DD-PBE0 on HSE06 geometries run on Si, (Cr(i) + Au(Si)) complex, charge -1, spin 2, about Cs symmetry, nucleus: Cr with 9 Si at 2.48 to 2.80 Å and 1 Au at 2.59 Å, part of the defect and with the most spin (remark: sensitive to the k-mesh) finished: site spin magnetisation (Voronoi-cell integration) = 3.363 electrons